Simulation summary

VPt (P4/mmm) (+4.5% biaxial strain in the (100) plane) was studied in MEAM (force field), where its ΔE vs. the undeformed cell equals 79.99 meV/atom and its avg. in-plane stress (+ = tension) equals 17.41 GPa. Within r²SCANh, Ag2CuTaTe4 (P-42m) (at 6 GPa) is found to have a theoretical VBM–CBM gap of 1.6 eV. Within r2SCAN, H8 Hf3 Zr1 (I4/mmm) is found to have an E_form of -0.6 eV per atom. Within r2SCAN, Ga2 Nb1 Pd2 Zr1 (Pm) is found to have a cell volume per atom of 16 Å3/atom.